Simulation summary

Q: What does PBEsol give for Sn2GeSi [P-4m2, No. 115] (biaxially strained by -1% in the (001) plane)?
A: The lattice constant a is 4.242 Å, the lattice constant c is 6.098 Å, the density is 5.118 g/cm³, the mean distance to the nearest neighbour is 2.604 Å, the shortest distance from Si to its first shell of neighbours is 2.596 Å and the longest distance from Si to its first shell of neighbours is 2.596 Å.